Computed values

Task: estimate the DFT (r2SCAN) result for yttrium hafnium oxide (Y2HfO5) (Cmcm).
Answer: dE_g/dP 14.5 meV/GPa, calculated ∂Eg/∂(ln V) -2.23 eV and bulk modulus 153 GPa

Task: estimate the DFT (r2SCAN) result for the Hf-In compound Hf3In4 (P4/mbm).
Answer: density of states at the Fermi energy including spin-orbit interaction 0.70 per eV per atom

Task: estimate the DFT (r2SCAN) result for yttrium indium sulfide (Y3InS6) (Cmc2_1).
Answer: mean atoms-in-molecules (AIM) basin volume for Y 14.7 Å^3, mean atoms-in-molecules (AIM) basin volume for In 18.8 Å^3 and mean atoms-in-molecules (AIM) basin volume for S 28.9 Å^3

Q: What does DFT (r2SCAN) give for PdPtZnGa (F-43m)?
A: The L* value is 78, the CIELAB a* is 8, the CIE 1976 b* coordinate is 22 and the chroma (C*ab) is 23.

Q: What does hybrid DFT (HSE06) give for Ca2N2F (C2/c)?
A: The calculated energy gap is 0.00 eV.

Q: What does r2SCAN+U give for Cu8Fe2O21P4 (C2)?
A: The net spin moment is 0.00 μ_B/atom.

Q: What does DFT (r2SCAN) give for the Pt-Zn-Al compound Pt6Zn8Al (R-3)?
A: The electron occupation of the 5d subshell per platinum atom is 9.3, the centre of gravity of the occupied Pt 5d states with respect to the Fermi energy is -3.48 eV, the electron occupation of the 3d subshell per zinc atom is 10, the centre of gravity of the occupied Zn 3d states with respect to the Fermi energy is -7.23 eV, the electron occupation of the 3p subshell per aluminum atom is 2.4 and the centre of gravity of the occupied Al 3p states with respect to the Fermi energy is -4.56 eV.

Task: estimate the r2SCAN+rVV10 result for As3SnTe4Y8 (R-3m).
Answer: Y 4d projected DOS at the Fermi level (states/eV per Y atom) 0.60, Sn 5s projected DOS at the Fermi level (states/eV per Sn atom) 0.003, Sn 5p projected DOS at the Fermi level (states/eV per Sn atom) 0.13, As 4s projected DOS at the Fermi level (states/eV per As atom) 0.004, As 4p projected DOS at the Fermi level (states/eV per As atom) 0.065 and Te 5s projected DOS at the Fermi level (states/eV per Te atom) 0.004

Task: estimate the hybrid DFT (HSE06) result for IO6Sr2Tl (R3).
Answer: calculated minimum direct band gap 3.84 eV, calculated E_gap with SO coupling 3.61 eV and calculated SOC-corrected minimum direct gap 3.78 eV

Task: estimate the r2SCAN+rVV10 shifted to the HSE06 gap result for cesium lithium lead chloride (CsLiPbCl4) (P2_1/m).
Answer: nb(589 nm) 1.85, principal refractive index at 589 nm (axis close to the bc-plane normal) 1.88 and refractive index n for 589 nm light polarised at 8° to the c axis 1.93

Q: What does hybrid DFT (HSE06) give for HKO3Te (P-1)?
A: The calculated energy gap is 4.60 eV.

Q: What does DFT (r2SCAN) give for Ra2Ag5CmS6 (C2/m)?
A: The electron occupation of the 4d subshell per silver atom is 9.8, the band center ε_4d − E_VBM of occupied Ag states is -3.59 eV, the Cm 6d orbital occupancy per atom is 1.9, the Cm 5f orbital occupancy per atom is 7.2, the centroid of the occupied Cm 5f PDOS (VBM set to zero) is -2.88 eV and the electron occupation of the 3p subshell per sulfur atom is 5.0.

Task: estimate the r2SCAN+rVV10 shifted to the HSE06 gap result for sodium silver cerium chloride (Na2AgCeCl8) (P-1).
Answer: calculated excess of the optical onset over the energy gap 0.03 eV, lowest photon energy with direct absorption coefficient α_dir ≥ 10 μm⁻¹ 1.65 eV, optical absorption coefficient for vertical transitions at a wavelength of 589 nm 4.6 per μm and ideal solar cell efficiency for a 0.5 μm thick absorber with direct absorption only 24.2 %

Q: What does DFT (r2SCAN) give for Mg3In2Al (Cmmm)?
A: The In 5s projected DOS at the Fermi level (states/eV per In atom) is 0.089, the In 5p projected DOS at the Fermi level (states/eV per In atom) is 0.43 and the Al 3p projected DOS at the Fermi level (states/eV per Al atom) is 0.41.

Task: estimate the DFT (r2SCAN) result for Zr3Cu2Si4 (C2/m).
Answer: ρλ along the worst axis 38.5 ×10⁻¹⁶ Ω m²

Task: estimate the DFT (r2SCAN) result for Ca3Mn3N5 (P-1).
Answer: elastic modulus c44 51.2 GPa, elastic modulus c55 49.3 GPa, elastic modulus c66 56.0 GPa, elastic modulus c14 -8.0 GPa, elastic modulus c15 -3.6 GPa and elastic modulus c16 -12.9 GPa

Task: estimate the r2SCAN+rVV10 shifted to the HSE06 gap result for cesium potassium copper chloride (Cs2KCuCl6) (Fm-3m).
Answer: refractive index in the long-wavelength limit 1.90, high-frequency dielectric constant ε∞ 3.62, refractive index at a wavelength of 589 nm 2.72, lowest photon energy with direct absorption coefficient α_dir ≥ 1 μm⁻¹ 1.98 eV, calculated excess of the optical onset over the energy gap 0.09 eV and lowest photon energy with direct absorption coefficient α_dir ≥ 10 μm⁻¹ 2.07 eV

Task: estimate the DFT (r2SCAN) result for titanium palladium germanide (Ti2Pd9Ge) (P4/mmm).
Answer: electron occupation of the 4p subshell per germanium atom 2.6 and centre of gravity of the occupied Ge 4p states with respect to the Fermi energy -4.53 eV

Task: estimate the DFT (r2SCAN) result for the Ba-Pt-Sn compound BaPt2Sn (Pmmn).
Answer: bare intraband plasma frequency ħω_p 3.60 eV, minimum unscreened plasma energy over polarizations 1.25 eV, lowest plasmon frequency 10.95 eV, localized surface plasmon resonance quality factor −ε1/ε2 at 633 nm 0.17, solar absorptance αs (opaque) 45 % and visible transmittance T_vis at a film thickness of 10 nm 38 %

Task: estimate the DFT (r2SCAN) result for the Sc-Hf-Zr-Rh compound ScHfZrRh (P4mm).
Answer: Drude plasma frequency 3.84 eV, rms electron group velocity at EF 3.83 ×10⁵ m/s, resistivity–mean free path product (ρλ) 13.5 ×10⁻¹⁶ Ω m², minimum unscreened plasma frequency 3.21 eV, max. plasma freq. 4.12 eV and resistivity–mean free path product along the best axis 12.1 ×10⁻¹⁶ Ω m²

Q: What does hybrid DFT (HSE06) give for SrWO4 (Cmc21)?
A: The calculated energy gap is 3.75 eV.

Q: What does DFT (r2SCAN) give for SrTiPt2Zn (I-4m2)?
A: The mean atoms-in-molecules (AIM) basin volume for Sr is 17.8 Å^3, the mean atoms-in-molecules (AIM) basin volume for Ti is 11.6 Å^3, the mean atoms-in-molecules (AIM) basin volume for Pt is 28.1 Å^3 and the mean atoms-in-molecules (AIM) basin volume for Zn is 14.8 Å^3.

Task: estimate the DFT (r2SCAN) result for Ta3VW2 (P4/mmm).
Answer: net spin moment 0.00 μ_B/atom

Task: estimate the DFT (r2SCAN) result for the Sc-Mg-Ru-Rh compound Sc5Mg2RuRh2 (P4/mbm).
Answer: ε′(633 nm) -5.2 and Im(ε) at 633 nm 17

Q: What does DFT (r2SCAN) give for the Hf-Mn compound Hf2Mn17 (P1)?
A: The heat of formation is 0.05 eV per atom.

Task: estimate the r2SCAN+rVV10 result for ClCs5I4 (Immm).
Answer: conduction-band effective mass 0.38 m_e

Task: estimate the DFT (r2SCAN) result for the Hf-Ta-Fe compound Hf2TaFe (P4/mmm).
Answer: density of states at the Fermi energy 0.75 per eV per atom

Task: estimate the DFT (r2SCAN) result for LaMg3Zn (P21/m).
Answer: La 5d projected DOS at the Fermi level (states/eV per La atom) 1.87, La 4f projected DOS at the Fermi level (states/eV per La atom) 0.15 and Zn 3d projected DOS at the Fermi level (states/eV per Zn atom) 0.012

Q: What does r2SCAN+U give for Ba2Cl2CoO6Se2 (Pnnm)?
A: The shear modulus μ is 24.9 GPa, the elastic modulus is 64.8 GPa, the Poisson ratio is 0.30, the theoretical density is 4.71 g/cc, the bulk modulus is 53.2 GPa and the Ranganathan–Ostoja-Starzewski anisotropy index is 0.77.

Q: What does r2SCAN+rVV10 give for sodium lithium plutonium selenide (Na3LiPu2Se6) (C2/m)?
A: The valence band edge splitting ΔEv between spin channels is 0.52 eV and the opposite-spin CBM relative to the overall CBM is 1.46 eV.

Task: estimate the DFT (r2SCAN) result for the 193Ir Mössbauer spectrum of La12Rh2Ir5 (C2/m).
Answer: mean IS (vs. metallic Ir) 3.21 mm/s

Task: estimate the r2SCAN+rVV10 result for C44H32O2P2 (C2).
Answer: E_above_hull 193 meV atom⁻¹, E_coh 5.35 eV per atom and theoretical density 1.33 g/cc